First-principles data

## PbGe<sub>2</sub>SiO<sub>8</sub> [Imm2], at p = 4 GPa
DFT (LDA) results
volume: 9.7 Å³/atom

## Ba<sub>3</sub>SrRu<sub>2</sub>O<sub>9</sub> [P-3m1]
DFT-r2SCAN results
remark: doubtful: the cell isn't fully relaxed
net moment: 0.40 μB/atom